DFT results

## Rb2Al2Se3S (Pm)
N12-SX results
remark: doubtful: it includes the strain energy of another functional's geometry
energy of mixing from RbAlS2 and RbAlSe2 in the Ama2 structure: -1.806 meV/atom